{"formula": "trigonal Li2PaI6", "sg": "P-31c, No. 163", "case": "(10-10)-oriented surface, slab: large", "xc": "PET-MAD, on a structure that it relaxed and DFT didn't", "adsorption energy of CO by a learned potential, which relaxed the structure [eV]": -0.26}